First-principles data

PBEsol predicts that the Ag₂La(110) surface in Imma (6.0 Å thick film) has a density of states within about 0.2 eV of the Fermi level of 0.961 states/eV per atom.
r2SCAN gives a thin film exposing the (100) face of thorium diantimonide (thickness ~9 Å, P replacing the outermost Sb atoms) (remark: doubtful) a density of states within about 0.2 eV of the Fermi level of 0.596 states/eV per atom.